Compound	Symmetry	System	Theory	Energy relative to the unstrained cell [meV/atom]	Uniaxial stress, positive in tension [GPa]
AlAsSiSe	P3m1	+1% uniaxial strain along [11-20]	rVV10	0.739	0.938